the elementary step N₂H₄* + Br* → NH₂NH* + HBr* on Mo(321) was studied in rev-vdW-DF2 (remark: this method missed its lab check; a lower path, on which other bonds change too, may exist), where its activation barrier from the separately adsorbed reactants equals 2.01 eV. An O atom (neighbours In at 2.09 Å (which has 5 O), In at 2.18 Å (5 O), In at 2.29 Å (5 O), In at 2.45 Å (7 O); 2.47 Å from the defect) at an O vacancy holding one H (charge +1; as H on metal; the missing O was bonded to 3 In; nearest metals In at 1.6 Å, In at 2.2 Å, In at 2.4 Å, In at 3.1 Å and In at 3.8 Å) in amorphous-phase In₂O₃ was studied in LAK ΔSCF on r2SCAN geometries (remark: not checked against measurements; a learned potential made the glass; includes a lasting rearrangement of the glass; without the cell's charged background, about 0.2 eV higher per unit of positive charge), where its core-level O 1s binding-energy shift (relative to its element's mean in the defect-free film) equals 0.04 eV. gaseous In(CF3)3 (name: tris(trifluoromethyl)indium) was studied in ωB97X-D3(BJ), where its zero-point energy equals 1.090 eV. Within r2SCAN+rVV10 on r2SCAN geometries, an extra Ag atom in amorphous As2Se3 (charge 0, mean over cells' lowest sites) (remark: not checked against measurements; a learned potential made the glass; charge or spin leaves the guest in some cells; the guest binds to a flaw of the glass in some cells) is found to have a solution energy (against bulk Ag) of 0.26 eV and a solution energy (against a free Ag atom) of -2.91 eV. Within hybrid DFT (HSE06), a Cu-for-Hf substitution in hafnium(IV) oxide in Pca2₁ (Δμ_i = 0 for all elements, relative to the elemental phases) (remark: a hybrid suits this metal reservoir poorly; not checked against measurements) is found to have a formation energy with Fermi level in mid gap of 8.81 eV, a most stable charge with Fermi level in mid gap of -2 e, a formation energy with Fermi level at valence band top (charge +4) of 8.90 eV, a formation energy with Fermi level at valence band top (charge +3) of 9.32 eV, a formation energy with Fermi level at valence band top (charge +1) of 11.03 eV and a formation energy with Fermi level at valence band top (charge -1) of 13.41 eV. Within B2GP-PLYP-D3(BJ)//ωB97X-D3(BJ), dissociative attachment (e + Sr(OH) → OH⁻ + Sr, gas phase) (remark: not checked against measurements) is found to have a thermochemical threshold energy at 0 K of 2.32 eV. Within DFT (r2SCAN), an extra Ru atom in amorphous HfO2 (mean over cells' lowest sites) (remark: not checked against measurements; a learned potential made the glass) is found to have a transition level above valence band (+4/+3) of 1.14 eV, a transition level above valence band (+3/+2) of 1.57 eV, a transition level above valence band (+2/+1) of 2.39 eV, a transition level above valence band (+1/0) of 2.43 eV and a transition level above valence band (0/-1) of 3.67 eV. Within r2SCAN (VASP), Mg on Au's site at the intrinsic stacking fault on (111) in Au in Fm-3m is found to have a relaxation volume (far from the fault) of -0.8 Å³.